Calculations on a gain peak (mostly the antisymmetric Si-O stretch of O bonded to two Si) in the infrared difference spectrum (after less before, reacting groups only, field normal to the surface, 20 cm-1 line width) of the step O-SiMe3* + SiH(NMe2)3 → O-SiH(NMe2)2* + SiMe3(NMe2) (earlier: SiMe3(NMe2) binds at O-H and loses NMe2 as HNMe2) on low-cristobalite SiO$_2$(101) (single-silanol coverage: 4.9 nm⁻²) (1.6 nm² cell) with r2SCAN+rVV10 (remark: such values missed their lab check in r2SCAN+rVV10; the product may have lower forms) yield a harmonic wavenumber of 1111 1/cm.